DFT results

tetragonal Ta3Co2Cu (space group P4/mmm) by HSE06 hybrid DFT → calculated band gap E_g 0.00 eV
monoclinic La2YLi3O6 (space group C2/m) by BLYP → calculated band gap E_g 3.41 eV
orthorhombic Fe4CoNi2 (space group Fmm2) by DFT (PBEsol) (remark: without LO-TO splitting) → ω_max(Γ) 322 cm⁻¹
trigonal SnVMoS6 (space group P3m1), at 4 GPa by rev-vdW-DF2 → lattice parameter along the a axis 3.355 angstrom, c-axis lattice parameter 16.38 angstrom, mass density 4.763 g/cm^3, mean NN distance 2.438 angstrom, minimum first-shell coordination distance d_min of Mo 2.438 angstrom, d_max from Mo to its first coordination shell 2.438 angstrom
monoclinic Sc2GeO5 (space group C2/c) by DFT (PBEsol) (remark: doubtful) → orientationally averaged effective hole mass (harmonic average) 2.737 m_e
monoclinic Hf2Zr2S5Se3 (space group Pm), +3% shear strain between [100] and [010] by r2SCANh → calculated band gap E_g 1.23 eV
rhombohedral Li4Zn3 (space group R-3m), started as C2/m by r2SCAN meta-GGA → mass density 3.668 g/cm^3, mean NN distance 2.581 angstrom, lattice parameter along the a axis 4.362 angstrom, c-axis lattice parameter 18.45 angstrom, minimum pair distance r_min around Zn sites 2.575 angstrom
Ti6NiS2 (space group P-62m) by PET-OMat-S (machine-learned potential) (remark: without LO-TO splitting) → ω_max(Γ) 332 cm⁻¹
orthorhombic Hf4Ag3PdCu4 (space group Cmmm) by PET-MAD-S 1.6 (machine-learned potential) → Voigt–Reuss–Hill shear modulus 34.65 GPa, Hill Young's modulus E_H 95.30 GPa, ω_max(Γ) of the simulation cell 205.0 cm⁻¹, total energy with respect to the I4mm-ordered phase 3.102 meV atom⁻¹, Poisson's ratio (Hill) 0.375, speed of sound (longitudinal, polycrystalline) 3.853 km s⁻¹
FePd8 (space group I4/mmm), on the lattice of FeAu8 by OFR2 → electronic density of states near the Fermi level (within about 0.2 eV) 1.091 states/eV per atom, near-E_F spin polarization -36.85 %, largest atomic spin magnetic moment 3.483 Bohr magnetons
TaNbCo4Mo2 (space group P-4m2), +0.5% biaxial strain in the (001) plane by PET-OMat-S (machine-learned potential) → V/N 13.7 Å^3/atom
cubic Rb2LiCdF6 (space group Fm-3m) by DFT (PBEsol) → electronic density of states near the Fermi level (within about 0.2 eV) 0.741 states/eV per atom
Ge3Sn2SeTe4 (space group Imm2) by HSE06 hybrid DFT → calculated minimum direct energy gap 0.275 eV
monoclinic C3H9ClSn (space group P21/m) by r2SCAN+D3(BJ) → CBM effective mass 0.58 m_e
LiHf2Cl6 (space group P-31m), at 0.5 GPa by r2SCAN meta-GGA → relative change in volume ΔV/V_0 -1.357 %
rhombohedral Li5HF4 (space group R-3m) by DFT-LDA (remark: without LO-TO splitting) → ω_max(Γ) 1107 cm⁻¹
tetragonal CaCoPtSi2 (space group I-4m2) by HSE06 hybrid DFT → electronic density of states near the Fermi level (within about 0.2 eV) 0.369 states/eV per atom, near-E_F spin polarization 0.70 %, largest atomic spin magnetic moment 1.770 Bohr magnetons
hexagonal BaRh3Sn2 (space group P6/mmm), -3% biaxial strain in the (11-20) plane by SevenNet-0 (machine-learned potential) → V/N 21.1 Å^3/atom
monoclinic InAl2Ga2N3As2 (space group Cm) by r2SCAN meta-GGA → V/N 15.9 Å^3/atom
monoclinic Ca2WSeO8 (space group P2/c) by HSE06 hybrid DFT → calculated band gap E_g 5.85 eV
Zr6GeP2 (space group P-62m) by SevenNet-0 (machine-learned potential) → bulk elastic modulus 133 GPa
1T-MoS2 (space group P-3m1), at 2 GPa by mBEEF → electronic density of states near the Fermi level (within about 0.2 eV) 0.414 states/eV per atom, average Fermi velocity 3.998 10⁵ m/s
hexagonal MnNi6Cd (space group P-6m2) by PET-OMat-S (machine-learned potential) (remark: without LO-TO splitting) → ω_max(Γ) 275 cm⁻¹
monoclinic Co3RuNi4Si4 (space group Cm) by r2SCAN+rVV10 (remark: doubtful: it includes the strain energy of another functional's geometry) → enthalpy of formation -0.45 eV atom⁻¹
monoclinic BeCd3Zn6S10 (space group Pm) by LAK → calculated minimum direct energy gap 2.521 eV
trigonal Sr5PbS6 (space group P-31m) by DFT (PBEsol) → V/N 26.9 Å^3/atom
trigonal Hg5ZnS2Te4 (space group P3m1) by DFT (PBEsol) → Voigt–Reuss–Hill shear modulus 14.85 GPa, Hill Young's modulus E_H 40.30 GPa, elastic stiffness c11 70.01 GPa, elastic stiffness c12 34.91 GPa, elastic stiffness c13 32.82 GPa, elastic stiffness c33 81.49 GPa
Ga2AlTe4 (space group Fmm2) by rVV10 → electronic density of states near the Fermi level (within about 0.4 eV) 0.230 states/eV per atom
monoclinic CsK2Cr3Te6 (space group C2/m), spins ferromagnetic by SCAN0 → calculated band gap E_g 1.37 eV
orthorhombic WMoRuNi (space group Pmm2) by SevenNet-l3i5 (machine-learned potential) → enthalpy of formation 0.03 eV atom⁻¹
Cd7Cu (space group Cmmm) by PET-MAD-S 1.6 (machine-learned potential) (remark: without LO-TO splitting) → ω_max(Γ) 163 cm⁻¹
orthorhombic Mn7LiCu4 (space group Pmm2) by SevenNet-0 (machine-learned potential) → enthalpy of formation 0.26 eV atom⁻¹